Task: estimate the r2SCANh result for Ga2Se2Te (I41md) (-4.5% biaxial strain in the (110) plane, other dimensions held).
Answer: computed minimum direct band gap 2.507 eV, strain energy E_s 24.79 meV per atom and mean biaxial stress (tension positive) -3.394 GPa